Computed values

Ca3(BO3)2 [R-3c], gap: HSE06, wavelength: 589, thickness: 500 by r²SCAN with independent particles and HSE06's gap => spread in the absorption edge across light polarizations 0.27 eV, absorption coefficient at 589 nm 0.00 per μm, maximum theoretical power conversion efficiency (PCE) of a solar absorber layer 500 nm thick 0.0 %, IPA optical dielectric constant 2.93, Abbe number 63.9
BaMg2Sb2 [P-3m1] by AMSET without the carriers' screening of phonons (r²SCAN's bands fitted to HSE06's, with spin-orbit coupling) => hole mobility at 900 K (AMSET) 18 cm2/V·s, maximum p-type power factor at 900 K from AMSET 11.8 μW/(cm K²), thermoelectric power from AMSET for 10¹⁹ holes/cm³ at 900 K 394 μV/K, figure of merit zT at 900 K and optimal hole doping, using an assumed value of κl 0.68, AMSET hole mobility along the second-best axis at 900 K 19 cm2/V·s, polar optical phonon scattering rate of holes in the pure crystal at 900 K 192.6 per ps
AgCuHgSiS4 [Pc, monoclinic] by r²SCAN+rVV10 => compression modulus 74 GPa
AuAsSe [Pca21, orthorhombic] by AMSET without the carriers' screening of phonons (r²SCAN's bands fitted to HSE06's, with spin-orbit coupling) => AMSET carrier mobility at an n-type doping level of 10¹⁹ cm⁻³ and T = 600 K 169 cm2/V·s
LuCuIn [P-62m, hexagonal] by G0W0 from r²SCAN => G0W0 electron lifetime at 2 eV 7.7 fs, electron inelastic mean free path λ at 2 eV in the G0W0 approximation 2.29 nm, electron inelastic mean free path λ at 5 eV in the G0W0 approximation 0.6 nm, G0W0 hole lifetime at 2 eV 5.9 fs, hot-hole inelastic mean free path λh at 2 eV from one-shot GW 3.4 nm
AgAl3As2Te2 [Cm] by r2SCAN => net magnetic moment μ 0.00 μB per atom
chalcopyrite silver gallium ditelluride by HSE06 => net magnetic moment μ 0.00 μB per atom
Zn2AsN3 [Cmc21, orthorhombic] by Boltzmann equation in r²SCAN => fraction of the phonon thermal conductivity carried by interband tunneling at room temperature (r2SCAN BTE) 0.55 %, ratio of κL in the most conductive direction to that in the least conductive at room temperature (Boltzmann transport, r²SCAN) 1.10, lattice thermal conductivity along the least conductive direction at room temperature (BTE, r2SCAN) 37.30 W/(m K), average relative linewidth ⟨Γ/ω⟩ at room temperature from the r2SCAN phonon Boltzmann equation 1.02 %, orientationally averaged κ_lat at room temperature from r2SCAN 38.6 W/(m K)